Calculated properties

crystal; case; functional; remark; BE(C 1s) − BE(C 1s, C bonded to 2 H and C in C2H4 gas) [eV]
dried amorphous SiO2, with strained, exposed Si and 1.4 free OH per nm²; "C atom (in C2H4; bonded to 2 H and C, and to Si of the surface) of reacted C2H4 (inserted into a surface Si-O bond), coverage 0.69 per nm²"; HSE06 ΔSCF on r²SCAN+rVV10 geometries; "not checked against measurements; one small patch, and a learned potential made the glass; the surface is metastable, as it has a lower form; other products may be lower"; -0.39